{"formula": "Ag6InSn", "sg": "Cmmm", "case": "1 + 1 superlattice", "xc": "r²SCAN", "average distance from Sn to its 12 nearest neighbors [Å]": 2.979}